DFT results

Task: estimate the r2SCAN+rVV10 result for fluorinated m-HfO₂(1̄11) (18.3 F/nm²) with adsorbed SnCl₄ (molecular adsorption, coverage 0.76 nm⁻²) (remark: the surface is metastable, as it has a lower form).
Answer: net Bader charge on the adsorbate 0.05 e and vacuum level shift on adsorption -0.07 eV

Task: estimate the r2SCAN+rVV10 result for benzotriazole adsorbed on Ru(0001), with a quarter layer of O in hcp hollows (2×2) (molecular adsorption, coverage 0.99 nm⁻²).
Answer: net Bader charge on the adsorbate -0.16 e and work function change on adsorption -1.56 eV

Q: What does r2SCAN+rVV10 give for Mo(CO)₆ adsorbed on α-cristobalite SiO₂(101) with 4.9 × 10¹⁴ single silanols per cm² (molecular adsorption, coverage 0.61 nm⁻²)?
A: The net Bader charge on the adsorbate is -0.01 e and the vacuum level shift on adsorption is 0.02 eV.

Q: What does r2SCAN+rVV10 give for H₂O/a-InGaZnO₄, clean amorphous surface (molecular adsorption, coverage 0.86 nm⁻²) (remark: one small patch, and a learned potential made the glass; at best metastable, as a reacted form is lower in r2SCAN+rVV10)?
A: The net Bader charge on the adsorbate is 0.02 e and the vacuum level shift on adsorption is -0.61 eV.

Q: What does rev-vdW-DF2 give for cyclo[CH₂CH₂CH₂CHCHCH]* on Mo(321)?
A: The net Bader charge on the adsorbate is -0.72 e, the work function change on adsorption (one adsorbate per 1.11 nm²) is -0.46 eV and the highest harmonic wavenumber of the adsorbate is 3056 cm-1.

Task: estimate the rev-vdW-DF2 result for adsorbed CH₃CH₂CH₂CH₂ on Si-terminated C54-TiSi₂(111).
Answer: net Bader charge on the adsorbate -0.65 e, work function change on adsorption (one adsorbate per 1.36 nm²) -0.33 eV and highest harmonic wavenumber of the adsorbate 3010 cm-1

Task: estimate the r2SCAN+rVV10 result for the CO adsorption complex on OH-covered amorphous Al₂O₃, with 7.2 OH groups/nm² (molecular adsorption, coverage 0.90 nm⁻²) (remark: one small patch, and a learned potential made the glass; the surface is metastable, as it has a lower form).
Answer: net Bader charge on the adsorbate -0.02 e and vacuum level shift on adsorption -0.24 eV

Q: What does r2SCAN+rVV10 give for acetone adsorbed on bare Si(100), with buckled dimers (p(2×2)) (molecular adsorption, coverage 0.85 nm⁻²)?
A: The net Bader charge on the adsorbate is -1.37 e and the vacuum level shift on adsorption is -0.29 eV.

Task: estimate the r2SCAN+rVV10 result for CoCp2 adsorbed on bare TiN(100) (molecular adsorption, coverage 0.86 nm⁻²).
Answer: net Bader charge on the adsorbate -0.25 e, work function change on adsorption 0.37 eV and magnitude of the adsorbate's Hirshfeld spin moment 1.28 μB

Q: What does rev-vdW-DF2 give for atomic Ir adsorbed on Ir(111)?
A: The net Bader charge on the adsorbate is -0.06 e, the work function change on adsorption (one adsorbate per 1.03 nm²) is -0.48 eV and the highest harmonic wavenumber of the adsorbate is 158 cm-1.

Q: What does r2SCAN+rVV10 give for adsorbed HfCl₄ on bare Cu(110) (molecular adsorption, coverage 0.93 nm⁻²)?
A: The net Bader charge on the adsorbate is -0.41 e and the work function change on adsorption is 0.19 eV.

Task: estimate the rev-vdW-DF2 result for SiH2Br adsorbed on Si-terminated hexagonal MoSi2(10-11) (remark: some starts fell apart, so it may be short-lived).
Answer: net Bader charge on the adsorbate -0.24 e, work function change on adsorption (one adsorbate per 1.07 nm²) 0.11 eV and highest harmonic wavenumber of the adsorbate 2107 cm-1

Task: estimate the r2SCAN+rVV10 result for adsorbed HCHO on hydroxylated anatase-TiO₂(001), 4.7 terminal OH/nm² (molecular adsorption, coverage 0.78 nm⁻²) (remark: the real surface's reconstruction is left out; at best metastable, as a reacted form is lower in r2SCAN+rVV10).
Answer: net Bader charge on the adsorbate 0.03 e and vacuum level shift on adsorption -0.18 eV

Task: estimate the rev-vdW-DF2 result for atomic Co adsorbed on Co/Si-terminated CoSi2(110).
Answer: net Bader charge on the adsorbate -0.25 e, work function change on adsorption (one adsorbate per 1.21 nm²) 0.02 eV and highest harmonic wavenumber of the adsorbate 218 cm-1

Q: What does r2SCAN+rVV10 give for tBuOH adsorbed on bare Rh(111) (coverage 1.01 per nm², intact)?
A: The net Bader charge on the adsorbate is 0.05 e and the work function change on adsorption is -1.22 eV.

Task: estimate the r2SCAN+rVV10 result for CO on the bare (111) surface of bixbyite Y₂O₃ (molecular adsorption, coverage 0.52 nm⁻²).
Answer: net Bader charge on the adsorbate -0.08 e and vacuum level shift on adsorption 0.02 eV

Q: What does r2SCAN+rVV10 give for CO₂ on the 0.5 ML threefold-O (2×1) precovered W(110) surface (molecular adsorption, coverage 0.88 nm⁻²) (remark: a lower site may have been missed)?
A: The net Bader charge on the adsorbate is -1.06 e and the work function change on adsorption is 0.66 eV.

Q: What does r2SCAN+rVV10 give for O3 adsorbed on bare rutile SnO2(110) (coverage 0.78 per nm², intact)?
A: The net Bader charge on the adsorbate is -0.43 e and the vacuum level shift on adsorption is -0.01 eV.

Q: What does rev-vdW-DF2 give for CH3N(CH3)CH2CH(O)N(CH3)CH3 adsorbed on Co(0001)?
A: The net Bader charge on the adsorbate is -0.54 e, the work function change on adsorption (one adsorbate per 0.85 nm²) is -1.59 eV and the highest harmonic wavenumber of the adsorbate is 3034 cm-1.

Task: estimate the r2SCAN+rVV10 result for C₂H₆ adsorbate on hexagonal La₂O₃(0001) bearing 10.0 OH per nm² from hydroxylation (molecular adsorption, coverage 0.83 nm⁻²) (remark: one of several forms of this termination; the surface is metastable, as it has a lower form).
Answer: net Bader charge on the adsorbate -0.01 e and vacuum level shift on adsorption -0.03 eV